rhombohedral KLu₂FeSe₆ [R3̄]
functional: DFT-PBEsol
density of states within about 0.2 eV of the Fermi level: 0.722 states/eV per atom
spin polarisation near the Fermi level: -40.19 %
largest spin moment on one atom: 1.877 μB